First-principles data

Calculations on the CCCCHO* + O* → CCCCO* + OH* step on the (10-11) surface of Ru with optB88-vdW//rev-vdW-DF2 (remark: the same calculation in rev-vdW-DF2 missed its lab check) yield a barrier height from the separately adsorbed reactants of 2.06 eV.